Computed values

Cs₂S₃TeY₂ (112̄0) [#156], 6.2-Å-thick slab / HISS+SOC / ionization energy: 4.19 eV